Computed values

| crystal | symmetry | case | method | remark | result |
|---|---|---|---|---|---|
| hexagonal Mg₂Zr₃O₈ | P6₃mc, no. 186 | neutral Mg-on-Zr antisite defect (Mg_Zr), pure-element reservoirs, 26-atom supercell | DFT-PBE | - | defect formation energy 6.80 eV |
| hexagonal Sc₂CO | P6̄m2, no. 187 | (112̄0) facet, t_film = 3.8 Å | DFT-PBEsol | - | mean nearest-neighbor separation 2.087 Å; extent of the slab's atomic coordinates along the surface normal 1.898 Å; closest atom–atom distance 2.063 Å |
| orthorhombic CoWP | Pnma, no. 62 | (001) facet, t_film = 13.4 Å | DFT (r2SCAN) | doubtful: it includes the strain energy of another functional's geometry | surface energy γ 2.56 J m⁻² |
| orthorhombic TiSiO₄ | Cmmm, no. 65 | - | SevenNet-l3i5 (machine-learned potential) | - | mean atomic volume 9.3 A^3/atom |
| monoclinic ordered In₀.₆Al₀.₄P₀.₄As₀.₆ | Cm, no. 8 | - | DFT (r2SCAN) | - | calculated Eg^dir 1.350 eV |
| 4H-SiC | P6₃mc, no. 186 | (101̄0) facet, hydrogen-terminated film, 5.4 Å thick | HSEsol | - | E_vac − E_VBM 5.71 eV |
| rhombohedral Ga₂AlB₂P₅ | R3m, no. 160 | (112̄0) facet, t_film = 7.2 Å | DFT (r2SCAN) | - | electron affinity χ 4.36 eV |
| monoclinic RuCoNi | P2₁/m, no. 11 | - | RPBE | - | total magnetic moment per atom 0.56 μB/atom |
| ZnSiN2 | P3m1 | Cu substituting for Zn, 1 in 9 | DFT-PBE | - | net spin magnetisation per cell 0.997 μB; maximum spin magnetic moment on a single atom 0.316 μB |
| Bi8Te5Se | P2/m | - | PET-OMAD-S+D3(BJ) (machine-learned potential) | - | bulk modulus K 46 GPa |
| rhombohedral Au₄Ag | R3̄m, no. 166 | (101̄1) facet, t_film = 5.0 Å | DFT-PBE | - | electron work function 5.15 eV |
| Cd | - | (111) thin film, thickness ≈ 13 Å, Ge substituted for the outermost Cd | DFT-PBEsol | doubtful | thickness between the outermost atoms 9.611 Å |
| NbW₂S₆ | - | neutral S-on-W antisite defect (S_W) (site 1 of 2) in a sheet, supercell of 27 atoms | DFT (r2SCAN) | - | N(E) within ~0.4 eV of EF 0.358 states/eV per atom |
| CuPt-ordered In₀.₅Ga₀.₅Sb | - | (112̄0) facet, t_film = 9.1 Å | hybrid DFT (HSE06) | - | electron affinity χ 3.74 eV |
| SrPbHfTiO6 | I-4 | - | DFT-PBEsol | doubtful: the cell and its end members may not have kept one structure | excess enthalpy over a mechanical mixture of I4/m Sr₂HfTiO₆ and I4/m Pb₂HfTiO₆ -0.797 meV/atom |
| hexagonal NdMn₆Si₆ | P6/mmm, no. 191 | - | DFT-PBE | doubtful | N(E) within ~0.4 eV of EF 1.244 states/eV per atom; spin polarization around the Fermi energy -36.95 %; maximum spin magnetic moment on a single atom 2.956 μB |